First-principles data

The point defect As_i in 4H-silicon carbide (4H phase, defects with charge +5, ignoring phonon scattering by free carriers, mean over crystal directions) was studied in HSE06 (partly with r²SCAN force constants) + T-matrix and Boltzmann transport (remark: the same calculation in r2SCAN missed its lab check on dopants that give free carriers; the defect's scattering is probably a little low; rough, as it's largely extrapolated to long waves; from a small supercell, whose images affect the defect strongly), where its lattice thermal conductivity at 300 K (1e21 defects/cm³) equals 66.2 W/(m K). The point defect Si_i in corundum-type gallium oxide (direction-averaged, q = +4, n_def = 1e20 cm⁻³, carrier-phonon scattering not included) was studied in PBEsol (partly with r²SCAN force constants) + T-matrix and Boltzmann transport (remark: the same calculation in r2SCAN missed its lab check on dopants that give free carriers; the defect's scattering is probably a little low), where its lattice thermal conductivity at 300 K (free paths limited by boundaries to 20 nm) equals 4.50 W/(m K), its lattice thermal conductivity at 300 K (free paths limited by boundaries to 100 nm) equals 6.33 W/(m K) and its lattice thermal conductivity at 300 K (free paths limited by boundaries to 1000 nm) equals 9.01 W/(m K).